Computed values

CaCdSnO4 (Imma) by r2SCAN + SOC → SOC-induced valence-band spin splitting 0.00 meV, valence-band spin-splitting coefficient α 0.00 eV Å, energy separation of the spin-split conduction bands 0.00 meV, CB spin-splitting coefficient α 0.00 eV Å
C4H8Li2O8 (P-1) by r2SCAN + SOC → SOC-induced valence-band spin splitting 0.00 meV, valence-band spin-splitting coefficient α 0.00 eV Å, energy separation of the spin-split conduction bands 0.00 meV, CB spin-splitting coefficient α 0.00 eV Å
C18H22N4O6 (P-1) by r2SCAN + SOC → SOC-induced valence-band spin splitting 0.00 meV, valence-band spin-splitting coefficient α 0.00 eV Å, energy separation of the spin-split conduction bands 0.00 meV, CB spin-splitting coefficient α 0.00 eV Å
BaSrSn (F-43m) by r2SCAN + SOC → SOC-induced valence-band spin splitting 6 meV, valence-band spin-splitting coefficient α 0.17 eV Å, energy separation of the spin-split conduction bands 0.00 meV
Rb3YCl6 (C2/c) by r2SCAN + SOC → SOC-induced valence-band spin splitting 0.00 meV, valence-band spin-splitting coefficient α 0.00 eV Å, energy separation of the spin-split conduction bands 0.00 meV, CB spin-splitting coefficient α 0.00 eV Å
β-Ca(BH4)2 (P4_2/m) by r2SCAN + SOC → SOC-induced valence-band spin splitting 0.00 meV, valence-band spin-splitting coefficient α 0.00 eV Å, energy separation of the spin-split conduction bands 0.00 meV, CB spin-splitting coefficient α 0.00 eV Å
C12H20OS4 (P-1) by r2SCAN + SOC → SOC-induced valence-band spin splitting 0.00 meV, valence-band spin-splitting coefficient α 0.00 eV Å, energy separation of the spin-split conduction bands 0.00 meV, CB spin-splitting coefficient α 0.00 eV Å
BaZrV2O8 (C2/m) by r2SCAN + SOC → SOC-induced valence-band spin splitting 0.00 meV, valence-band spin-splitting coefficient α 0.00 eV Å, energy separation of the spin-split conduction bands 0.00 meV, CB spin-splitting coefficient α 0.00 eV Å
C6H4Cu2N4S2 (P2_1/c) by r2SCAN + SOC → SOC-induced valence-band spin splitting 0.00 meV, valence-band spin-splitting coefficient α 0.00 eV Å, energy separation of the spin-split conduction bands 0.00 meV, CB spin-splitting coefficient α 0.00 eV Å
YZr3F15 (P-1) by r2SCAN + SOC → SOC-induced valence-band spin splitting 0.00 meV, valence-band spin-splitting coefficient α 0.00 eV Å, energy separation of the spin-split conduction bands 0.00 meV, CB spin-splitting coefficient α 0.00 eV Å
Ra2ZnF6 (I4/mmm) by r2SCAN + SOC → SOC-induced valence-band spin splitting 0.00 meV, valence-band spin-splitting coefficient α 0.00 eV Å, energy separation of the spin-split conduction bands 0.00 meV, CB spin-splitting coefficient α 0.00 eV Å
Cs2AgZn2F7 (I4/mmm) by r2SCAN + SOC → SOC-induced valence-band spin splitting 0.00 meV, valence-band spin-splitting coefficient α 0.00 eV Å, energy separation of the spin-split conduction bands 0.00 meV, CB spin-splitting coefficient α 0.00 eV Å
Na3VOS3 (Pnma) by r2SCAN + SOC → SOC-induced valence-band spin splitting 0.00 meV, valence-band spin-splitting coefficient α 0.00 eV Å, energy separation of the spin-split conduction bands 0.00 meV, CB spin-splitting coefficient α 0.00 eV Å
Na2LiBr3 (C2/m) by r2SCAN + SOC → SOC-induced valence-band spin splitting 0.00 meV, valence-band spin-splitting coefficient α 0.00 eV Å, energy separation of the spin-split conduction bands 0.00 meV, CB spin-splitting coefficient α 0.00 eV Å
C28H26N4O6 (P-1) by r2SCAN + SOC → SOC-induced valence-band spin splitting 0.00 meV, valence-band spin-splitting coefficient α 0.00 eV Å, energy separation of the spin-split conduction bands 0.00 meV, CB spin-splitting coefficient α 0.00 eV Å
KBSe3 (Cc) by r2SCAN + SOC → SOC-induced valence-band spin splitting 4 meV, energy separation of the spin-split conduction bands 51 meV